DFT results

PtNiSi (space group F-43m) (at 15 GPa) was studied in PET-OMat-S (machine-learned potential) (remark: without LO-TO splitting), where its maximum zone-center phonon frequency (no LO-TO splitting) equals 309 cm-1.